Crystal & Symmetry & Theory & Result \\
\hline
LuCu$_2$Si$_2$ & I4/mmm & r²SCAN & Fermi-level density of states 0.19 per eV per atom \\
MnNbO$_4$ & C2/m & r2SCAN+U & modulus of the niobium nuclear quadrupole coupling e²Qq/h 16.9 MHz; frequency of the uppermost Nb NQR line 2.81 MHz \\
ThRuH6 & R-3m & r2SCAN shifted to the HSE06 gap & n$_o$(589 nm) 2.92; refractive index along the c axis at 589 nm 2.98 \\
Sc$_2$Pt$_2$Zn$_{15}$ & R$\bar{3}$m & r²SCAN & V$_{zz}$ at the Sc nucleus -1.53 ×10²¹ V/m²; scandium electric field gradient (EFG) asymmetry parameter 0.00; modulus of the scandium nuclear quadrupole coupling e²Qq/h 8.11 MHz; frequency of the uppermost Sc NQR line 1.74 MHz \\
Hf5GaSb3 & P63/mcm & r²SCAN & plasma frequency 2.27 eV; root-mean-square Fermi velocity 3.55 ×10⁵ m/s; ρ$_{0λ}$ product 37.4 ×10⁻¹⁶ Ω m²; ω$_p$,min 2.14 eV; highest plasma frequency ω$_p$ in any direction 2.50 eV; product of bulk resistivity and mean free path (ρ$_{0λ}$) along the optimal axis 32.9 ×10⁻¹⁶ Ω m² \\
La$_{12}$ZnSn$_3$ & P4/mmm & r²SCAN & d ln μ/d ln V of the magnetic moment μ 11.6; bulk modulus 40.4 GPa \\
tetragonal Cu6FeTiSe8 & P-42m, no. 111 & r²SCAN & plasma frequency 1.27 eV; root-mean-square Fermi velocity 1.81 ×10⁵ m/s; ρ$_{0λ}$ product 59.9 ×10⁻¹⁶ Ω m²; ω$_p$,min 1.10 eV; highest plasma frequency ω$_p$ in any direction 1.35 eV; product of bulk resistivity and mean free path (ρ$_{0λ}$) along the optimal axis 53.5 ×10⁻¹⁶ Ω m² \\
MoPd9Ag2 & P4/mmm & r²SCAN & mean Bader charge on molybdenum atoms 1.10 e; mean Bader charge on palladium atoms -0.15 e; mean Bader charge on silver atoms 0.14 e \\
NbO2Br & Pnma & r2SCAN+rVV10 & theoretical smallest valence-to-conduction band separation at the same k-point 2.08 eV \\
Na$_5$IrO$_6$ & C2/m & r²SCAN & Ir–O nearest-neighbor distance 1.90 Å; Na–O nearest-neighbor distance 2.27 Å \\
BiMgPaO$_6$ & P312 & r²SCAN & theoretical smallest valence-to-conduction band separation at the same k-point 2.29 eV; theoretical E$_g$ (with SOC) 2.14 eV \\
BiCl$_2$F & Immm & HSE06 & theoretical electronic band gap 3.7 eV \\
ordered Zr$_{0.5}$Ti$_{0.5}$Nb$_7$ & Cmmm & r²SCAN & V$_{zz}$ at the Zr nucleus 1.23 ×10²¹ V/m²; zirconium electric field gradient (EFG) asymmetry parameter 0.37; modulus of the zirconium nuclear quadrupole coupling e²Qq/h 5.22 MHz; frequency of the uppermost Zr NQR line 1.53 MHz; V$_{zz}$ at the Ti nucleus 0.76 ×10²¹ V/m²; titanium electric field gradient (EFG) asymmetry parameter 0.48 \\
TaNbWMo$_3$ & P2$_1$/m & r²SCAN & R(450 nm) 58 %; R(550 nm) 57 %; R(633 nm) 60 %; R(650 nm) 61 % \\
ZrNiIrSn & F$\bar{4}$3m & r²SCAN & R(450 nm) 44 %; R(550 nm) 44 %; R(633 nm) 50 %; R(650 nm) 48 % \\
AgIn2S3Cl & R-3m & r²SCAN & V$_{zz}$ at the Ag nucleus 14.6 ×10²¹ V/m²; silver electric field gradient (EFG) asymmetry parameter 0.00; V$_{zz}$ at the S nucleus 1.50 ×10²¹ V/m²; sulfur electric field gradient (EFG) asymmetry parameter 0.94; modulus of the sulfur nuclear quadrupole coupling e²Qq/h 2.52 MHz; frequency of the uppermost S NQR line 1.43 MHz \\